Simulation summary

Task: estimate the r²SCAN+rVV10 result for B₂TeF₆ (space group P2₁, No. 4).
Answer: bulk modulus 7 GPa

Task: estimate the r2SCAN meta-GGA result for the strontium erbium niobium oxide Sr₂ErNbO₆ (space group C2/m, No. 12).
Answer: volume 14 Å³ per atom

Q: What does r2SCAN meta-GGA give for Co₂Ir₃ intermetallic (space group C2/m, No. 12)?
A: The bulk modulus is 276 GPa.

Q: What does r²SCANh give for the bismuth indium rhenium oxide Bi₁₂In₁₉ReO₄₈ (space group C2, No. 5)?
A: The computed band gap is 1.7 eV.

Task: estimate the r2SCAN meta-GGA result for Ba₉Ge₄O (space group I4/m, No. 87).
Answer: shear modulus 15 GPa and Young's modulus 39 GPa

Task: estimate the r2SCAN meta-GGA result for Ba3B2N4 (space group P212121).
Answer: net moment 0.0 μB per atom

Q: What does r2SCAN meta-GGA give for the barium copper thorium sulfide Ba₂Cu₂ThS₅ (space group C2/m, No. 12)?
A: The energy of formation is -1.8 eV per atom.

Task: estimate the r²SCAN+rVV10 result for Ba10In12OSe9 (space group Cm).
Answer: density 5.60 g/cm³, energy above competing phases 107 meV/atom, cohesive energy 3.96 eV/atom and states at Fermi level 0.17 per eV per atom

Task: estimate the r²SCAN+rVV10 result for the (0001) surface of Ba2MnNi2 (space group P-3m1).
Answer: work function 2.6 eV

Task: estimate the r2SCAN meta-GGA result for a neutral O-site vacancy (V(O)) in Cu₂GeO₃ (space group Cc, No. 9).
Answer: change of the net moment by a vacancy 0.00 μB

Task: estimate the r²SCAN+rVV10 result for the cesium copper oxide CsCu₃O₂ (space group P3̄m1, No. 164).
Answer: energy of formation -0.8 eV per atom

Q: What does HSE06+D3 give for Mg₅TeSe₃S (space group R3m, No. 160)?
A: The computed least direct gap is 2.21 eV, the computed band gap with spin-orbit coupling is 0.75 eV, the density is 4.34 g/cm³ and the energy above competing phases is 37 meV/atom.